Simulation summary

| compound | space group | system | theory | remark | result |
|---|---|---|---|---|---|
| AgMnInS3 | P1 | +2% isotropic strain within the (001) plane | LDA | - | largest local magnetic moment (spin contribution) 3.889 Bohr magnetons |
| In3Ga2P2Sb3 | C2 | - | r2SCAN+D3(BJ)+SOC | - | formation energy per atom -0.27 eV atom⁻¹ |
| CaPb4Se2S3 | C2/m | - | PBEsol | - | arithmetic mean of the Voigt and Reuss shear moduli 30.91 GPa; isotropic Young's modulus in the Voigt–Reuss–Hill (VRH) scheme 78.55 GPa; highest zone-center phonon frequency of the computed cell 206.6 cm-1; excess enthalpy over a mechanical mixture of I4/m CaPb4S5 and I4/m CaPb4Se5 7.435 meV per atom; Poisson's ratio (Hill) 0.271; speed of sound (longitudinal, polycrystalline) 3.720 km/s |
| LuScAs2O8 | I-4m2 | +1.5% shear strain between [001] and [100] | r2SCAN | - | strain energy per atom 0.673 meV per atom; shear stress 1.191 GPa |
| CO2 | Pna21 | - | optB88-vdW | - | calculated bandgap 7.59 eV |
| Fe3PtMn2 | Cmmm | with the lattice vectors of Fe3PtPd2 | MACE-MPA-0 (machine-learned potential) | without LO-TO splitting | highest-frequency Γ mode without LO–TO splitting 209 cm-1 |
| BeCdSe2 | Pmn21 | - | PBEsol | - | formation energy per atom -0.64 eV atom⁻¹ |
| LuCoC2 | Amm2 | +2.25% shear, axes [001] and [010] | SCAN+rVV10 | - | average DOS within approximately ±0.2 eV of the Fermi level 0.347 states/eV per atom; strain energy per atom 2.591 meV per atom; shear stress 3.409 GPa |